DFT results

Within r2SCAN+rVV10, zinc-blende SiGe(110) surface [F-43m, cubic] (5.9 Å film, hydrogen-capped) is found to have an EA of 3.11 eV.
Within PBE, chalcopyrite CdSiAs2 [I-42d] is found to have an incompressibility of 59 GPa.
Within PW91, the W-Mo compound W₂Mo [P-3m1, trigonal] is found to have an electronic DOS in a window of about ±0.2 eV centered on the Fermi energy of 0.502 states/eV per atom and a mean Fermi velocity ⟨v_F⟩ of 7.971 10⁵ m/s.
Within PBE+D3(BJ), Zn3Cd2HgS6 [P1] (remark: doubtful: it includes the strain energy of another functional's geometry) is found to have a ΔH_f of -0.71 eV per atom.
Within PBE, a W dopant on a Hf site (WHf) in HfTa₂C₃ (hafnium tantalum carbide) [P-3m1, trigonal] (1 in 4) is found to have an electronic DOS in a window of about ±0.4 eV centered on the Fermi energy of 0.304 states/eV per atom.
A Cd dopant on an Al site (CdAl) (14-fold site) in Ir-Cu-Al compound IrCu₂Al₃ [C2/m, monoclinic] (1 in 12) was studied in PBEsol, where its lattice parameter a equals 4.214 Å, its lattice parameter b equals 12.66 Å, its unit-cell edge length c equals 2.989 Å, its average distance from the impurity site to the 14 nearest atoms equals 2.813 Å and its relative change in volume per atom equals 1.725 %.
Within PBEsol, orthorhombic ZnGeN₂(010) surface (9.7 Å film) is found to have an EA of 4.54 eV.
The (100) surface of Cu3Al [Pmmn] (6.4 Å film) was studied in PBE, where its surface energy σ equals 1.30 J/m^2.
Within PBEsol, the (100) surface plane of rutile (TiO₂) (9.2 Å film) is found to have a surface energy σ of 0.80 J/m^2. Experimentally, TiO2 (rutile, P42/mnm) has a mean surface energy of 2.2 J/m² (anhydrous surface).
Within mBJ, MgZn₂CdO₄ (magnesium zinc cadmium oxide) [Pm, monoclinic] is found to have a directional harmonic mean hole mass ⟨1/m_h*⟩⁻¹ of 1.228 m_0.
The (110) surface plane of Sc-Zr-Cu compound ScZrCu₂ [P4/mmm, tetragonal] (4.5 Å film) was studied in PBEsol, where its electronic DOS in a window of about ±0.2 eV centered on the Fermi energy equals 1.365 states/eV per atom.
Within r2SCAN, a neutral C interstitial (Cᵢ) in NbS (niobium sulfide) [P-3m1, trigonal] (36-atom cell, Nb-rich) is found to have an E_f of 2.59 eV.
A neutral Pd vacancy defect (VPd) (8-fold site) in La-Pd compound LaPd₅ [P6/mmm, hexagonal] (36-atom cell, Pd-rich) was studied in MACE-MPA-0 (machine-learned potential), where its E_f equals 1.30 eV.
The (11-20) surface of Hf2CoCuGe2 [R3m] (6.2 Å film) was studied in PBEsol, where its surface energy σ equals 2.23 J/m^2.
A two-dimensional (2D) nanosheet of InBi₂SbS₂Te₄ [Pm, monoclinic] (1 layer) was studied in LDA (remark: doubtful), where its electron effective mass equals 0.12 m_0.
A Fe dopant on a Ru site (FeRu) in orthorhombic RuB₂ (1 in 8) was studied in revTPSS, where its electronic DOS in a window of about ±0.4 eV centered on the Fermi energy equals 0.269 states/eV per atom.
Within PBE, ZrNbSi₂ (zirconium niobium silicide) [R-3m, rhombohedral] is found to have a V/N of 18.2 Å³ per atom.
A neutral As-on-In antisite in InAlAsSb [R3m] (under -1.2% of biaxial strain in the (0001) plane (on the ordered crystal's own axes), 28-atom cell) was studied in PBE, where its average displacement of first-nearest-neighbor atoms away from the defect site equals -0.017 Å and its maximum atomic displacement in the host lattice equals 0.029 Å.
Within PBE, the (001) surface plane of sanmartinite (WZnO₄) (4.9 Å film) is found to have an EA of 3.87 eV.
Within HSE06, the (001) surface plane of CdCl₂ (cadmium chloride) [Pnnm, orthorhombic] (7.8 Å film) is found to have an EA of 4.54 eV.
The (110) surface plane of Fe₂CoNiB₂ (iron cobalt nickel boride) [Fmm2, orthorhombic] (5.4 Å film) was studied in PBE, where its electron work function equals 4.46 eV.
Within HSE06@PBE, AlBN₂(11-20) surface [R3m, rhombohedral] (4.3 Å film) is found to have a calculated bandgap energy of 2.43 eV.
Within r2SCAN, LiLaTi₂O₆ (lithium lanthanum titanium oxide) [Pmm2, orthorhombic] is found to have a lattice parameter a of 3.875 Å, a lattice parameter b of 7.747 Å and a unit-cell edge length c of 3.947 Å.
Within PBE, CuInO₂ (copper indium oxide) [P3m1, trigonal] is found to have an electronic DOS in a window of about ±0.2 eV centered on the Fermi energy of 0.445 states/eV per atom and a mean Fermi velocity ⟨v_F⟩ of 1.822 10⁵ m/s.